Simulation summary

When VTi3C2N2 in P4/mmm is calculated with GGA-PBEsol (remark: without LO-TO splitting), the highest zone-center phonon is 655 cm-1.
We ran GGA-PBEsol on Na3BiS4 in I-43m, #217 (remark: doubtful; without LO-TO splitting) and found that its highest zone-center phonon is 321 cm-1.
We ran PBEsol+SOC on SbScO3 in R3m and found that its electron effective mass is 0.60 m_e.
We ran HSE on GeCdZn5Se7 in R3m (remark: doubtful) and found that its electron effective mass is 0.76 m_e.